Calculated properties

Task: estimate the revTPSS result for tetragonal Ga4NbVP2O16 in I-4 (remark: doubtful: it includes the strain energy of another functional's geometry).
Answer: energy relative to the composition-weighted average of Ga2VPO8 and Ga2NbPO8 in their P-4 forms -0.099 meV per atom